DFT results

freestanding ZrO$_{2}$ membrane with (101) faces and 6 cation layers, derived from the tetragonal P42/nmc polymorph, hkl in the 3.6 × 3.6 × 5.2 Å cell setting, 1×2 surface supercell, pristine surfaces
functional: PBEsol on r²SCAN+rVV10 geometries
remark: not checked against measurements
surface energy (mean of both faces): 1.17 J/m2
energy relative to the bulk monoclinic (P21/c) phase: 354.3 meV per cation
energy of the crystal that it was cut from relative to the bulk monoclinic (P21/c) phase: 78.7 meV per cation
magnitude of the difference between its faces' vacuum levels: 0.00 eV

free-standing Hf$_{0.5}$Zr$_{0.5}$O$_{2}$ slab (parent phase: monoclinic P21/c, orientation: ($\bar{1}$11), cation layers: 5), Hf/Zr in alternate layers, double-sided adsorption, 1 H$_{2}$O per side, cell area 44 Å²
functional: PBEsol on r²SCAN+rVV10 geometries
remark: the same calculation in r2SCAN+rVV10 missed its lab check
surface energy (mean of both faces, relative to the crystal and free H2O at 0 K): 0.61 J/m2
energy change from the bare film (per H2O taken up, negative if favorable): -1.421 eV

free-standing HfO$_{2}$ slab (parent phase: monoclinic P21/c, orientation: (011), cation layers: 8), +1.5% equibiaxial strain, adsorbate-free
functional: r²SCAN+rVV10
remark: not checked against measurements
surface energy (mean of both faces, relative to the equally strained crystal): 1.92 J/m2
energy relative to the bulk monoclinic (P21/c) phase without strain: 589.7 meV per cation
energy of the equally strained crystal that it was cut from relative to the bulk monoclinic (P21/c) phase without strain: 15.8 meV per cation
magnitude of the difference between its faces' vacuum levels: 0.00 eV